Calculated properties

Crystal  System  Theory  Remark  Result
Si vacancy near the SiO2/Si(001) interface (model 3)  2.0 Å on the Si side of interface 2, site bonded to 4 Si atoms  HISS  one site in one model; one charge is only metastable; a nearby site is lower; a lower state of another sort isn't counted; the same calculation in HSE06 missed its lab check  Et − Ev (+2/+1), Si -0.22 eV
an O vacancy near the interface of HfO2 on Si(001)  4.2 Å into the amorphous HfO2 from interface 2, the lower (001) face of Si against HfO2, at a site bonded to 3 Hf  HSE  one site in one model; one charge is only metastable; the defect moves or rebonds away from this site; not converged with the cell's size; a lower structure may be missing; this method missed its lab check  Et − Ev (+2/+1), Si 2.25 eV; E_CBM(Si) − ε(+2/+1) -1.12 eV; (+2/+1) charge transition level above the VBM of amorphous HfO2 4.98 eV; CTL (+2/+1) depth below the a-HfO2 CBM 0.58 eV; Et − Ev (+2/0), Si 1.60 eV; E_CBM(Si) − ε(+2/0) -0.47 eV
Si dangling bond (two Si and one O back bonds) near the interface of Al-doped HfO2/SiO2/Si(001)  depth 0.6 Å in the Si, upper (001) face against SiO2, interface 1  HSE  one site in one model; this method failed its lab check  Et − Ev (+1/0), Si 0.30 eV; E_CBM(Si) − ε(+1/0) 0.82 eV; (+1/0) charge transition level above the VBM of amorphous SiO2 3.91 eV; CTL (+1/0) depth below the a-SiO2 CBM 3.56 eV; (+1/0) charge transition level above the VBM of amorphous HfO2 3.67 eV; CTL (+1/0) depth below the a-HfO2 CBM 1.89 eV
an N vacancy near the interface of Si3N4 on Si(001)  2.1 Å into the amorphous Si3N4 from interface 1, at a site bonded to 3 Si  HSE  one site in one model; one charge is only metastable; this method missed its lab check  Et − Ev (0/-1), Si 1.36 eV; E_CBM(Si) − ε(0/-1) -0.23 eV; (0/-1) charge transition level above the VBM of amorphous Si3N4 2.82 eV; CTL (0/-1) depth below the a-Si3N4 CBM 1.63 eV
interstitial H in the Si4O5N2/Si(001) interface region  d = 8.2 Å into Si from interface 2, 2-fold Si coordination for q = +1, 1-fold for q = -1  r²SCAN  one site in one model; the same calculation in HSE06 missed its lab check  Et − Ev (+1/-1), Si 0.60 eV
a Si dangling bond (backed by two Si and one O) near the interface of ZrO2/SiO2 on Si(001)  0.5 Å into the Si from interface 4, the lower (001) face of Si against SiO2  HISS  one site in one model; one charge is only metastable; the same calculation in HSE06 failed its lab check  Et − Ev (0/-1), Si 1.45 eV
interstitial H in the Al2O3/Si(001) interface region  0.2 Å into the Si from interface 2, the lower (001) face of Si against Al2O3, bonded to 1 O at charge +1, bonded to 1 Si at charge -1  HSE  one site in one model; one charge is only metastable; not converged with the cell's size; its depth differs with its charge; this method missed its lab check  Et − Ev (+1/0), Si 1.16 eV; E_CBM(Si) − ε(+1/0) -0.04 eV; (+1/0) charge transition level above the VBM of amorphous Al2O3 4.59 eV; CTL (+1/0) depth below the a-Al2O3 CBM 0.85 eV
Si_3≡Si• defect near the interface of the Al2O3/SiO2/Si(001) stack  0.7 Å from the bottom SiO2/Si(001) interface (interface 4), on the Si side  TASK  one site in one model; the same calculation in HSE06 failed its lab check  Et − Ev (0/-1), Si 0.70 eV